r2SCAN gives C on Si's site with added H near the interface of pseudomorphic Si0.75Ge0.25 on Si(001) (depth in Si = 3.4 Å, relative to interface 1) (remark: one site in one model; not checked against measurements) a binding energy (positive if bound) relative to interstitial H 6.8 Å into the Si (Fermi level at the VBM of Si0.75Ge0.25) of 0.75 eV, a binding energy (positive if bound) relative to interstitial H 6.8 Å into the Si (Fermi level at mid-gap of Si0.75Ge0.25) of 1.04 eV and a binding energy (positive if bound) relative to interstitial H 6.8 Å into the Si (Fermi level at the CBM of Si0.75Ge0.25) of 0.82 eV.